Computed values

PBEsol run on tetragonal Pd4MgSr2Sb3 (#115), (100) biaxial strain, ε = +2.4% finished: density of states within about 0.2 eV of the Fermi level = 0.431 states/eV per atom, mean in-plane stress, positive in tension = 3.273 GPa
HSE06 run on Li2CuTaSe2S2 (Fmm2) finished: energy of formation = -0.99 eV/atom